First-principles data

crystal	case	functional	remark	result
H-terminated 4H-SiC(0001) (one H per top Si) with 9.2 H per nm² replaced by I	0.98 nm² cell	r²SCAN+rVV10	a rebuilt layer, which a real surface needn't reach; on the hexagonally stacked one of this polytype's two terraces	Q_Bader (mean) of added I bound to 1 Si -0.52 e; average I–Si distance for added I with 1 bonded Si neighbours 2.488 Å
β-Si3N4(10-10) with 4.5 NH2 and 4.5 NH per nm², after adsorbing 6.0 HF per nm²	1.32 nm² cell	r²SCAN+rVV10	-	Q_Bader (mean) of added F bound to 1 Si -0.88 e; average F–Si distance for added F with 1 bonded Si neighbours 1.610 Å
initially clean Si(111)-(2×2) adatom–rest-atom surface after adsorption of 5.2 I atoms per nm²	1.53 nm² cell	r²SCAN+rVV10	a rebuilt layer, which a real surface needn't reach	Q_Bader (mean) of added I bound to 1 Si -0.50 e; average I–Si distance for added I with 1 bonded Si neighbours 2.486 Å